DFT results

Compound  Symmetry  System  Theory  Remark  Result
NaGaO2  Pna21  N on O's site, site 4a at 0.11 0.16 0.44, in the growth that favours it most  r²SCAN with HSE06 band edges  -  charge-state +1 formation energy (E_F at the VB maximum) 0.95 eV; charge-state 0 formation energy (E_F at the VB maximum) 2.06 eV; charge-state -1 formation energy (E_F at the VB maximum) 5.16 eV
Pd0.75Rh0.25Si  Pnma  random alloy  r2SCAN  -  E_f -0.61 eV atom⁻¹
cubic MgTaCoIr(100) slab  No. 216  top layer half a layer of MgTa, then CoIr  r2SCAN  -  perpendicular relaxation of the outermost magnesium atoms away from the slab's central plane 0.05 angstrom; perpendicular relaxation of the outermost tantalum atoms away from the slab's central plane -0.30 angstrom
chalcopyrite MgSiAs2  -  As-on-Si antisite defect (As(Si)), in the growth that favours it most  r²SCAN with HSE06 band edges  -  defect formation energy E^f for a mid-gap Fermi level 1.01 eV
monoclinic In2Sn2Se5  No. 12  -  r²SCAN+rVV10  -  area-normalized exfoliation energy 18.2 meV/Å²; E_exf 57 meV atom⁻¹; ionisation energy of the monolayer 5.16 eV
ZnAl0.25Ga1.75O4  Fd-3m  random alloy  r2SCAN  -  E_f -2.12 eV atom⁻¹
tetragonal La5Tl3(101) slab  No. 140  top layer La, then Tl  r2SCAN  -  work function Φ 3.07 eV
orthorhombic Mg4Se3S  No. 31  N-on-S substitution (N(S)), in the growth that favours it most  r²SCAN+rVV10 with HSE06 band edges  -  charge-state +3 formation energy (E_F at the VB maximum) 3.13 eV; charge-state 0 formation energy (E_F at the VB maximum) 2.33 eV; charge-state -1 formation energy (E_F at the VB maximum) 3.13 eV
tuite (Ca3(PO4)2)  -  Gd-on-Ca substitution (Gd(Ca)), site 3a at 0 0 0  r²SCAN with HSE06 band edges  further charges may be stable  number of unpaired electrons outside 4f shells in charge state +1 0.00; number of unpaired electrons outside 4f shells in charge state 0 1
HfO2  Pca21  vacancy of Hf next to a vacancy of O  HSE06  v_Hf–v_O(-6) may not be converged  metastable transition level (-5/-6) above E_v 5.71 eV; metastable transition level (-5/-6) below E_c 0.37 eV
Cu2ZnSi0.75Ge0.25S4  No. 31  random-alloy phase  r2SCAN  -  ΔE_mix 0.6 meV atom⁻¹; interaction parameter Ω 0.027 eV per shared site; mass per unit volume 4.13 g/cm^3; V/V_Vegard − 1 0.0 %
pyrite-type FeSe2  -  hole self-trapping  r2SCAN  no self-trapped carrier was found  self-trapping energy 0.00 eV